## 4H-SiC (P63mc), Fe on Si's site, 4H polytype, hexagonal (h) Si site, charge -1, 5 unpaired electrons, no free-carrier scattering, 1e20 defects/cm³
r2SCAN + T-matrix and Boltzmann transport results
remark: this method missed its lab check on dopants that give free carriers; the defect's scattering is probably a little low; leaves out scattering by the defect's spin or reorientation
mean phonon relaxation rate due to defect scattering at 2 THz: 0.15 ns⁻¹
mean phonon relaxation rate due to defect scattering at 3 THz: 0.99 ns⁻¹
mean phonon relaxation rate due to defect scattering at 4 THz: 4.9 ns⁻¹
mean phonon relaxation rate due to defect scattering at 6 THz: 190 ns⁻¹
mean phonon relaxation rate due to defect scattering at 8 THz: 110 ns⁻¹
mean phonon relaxation rate due to defect scattering at 12 THz: 79 ns⁻¹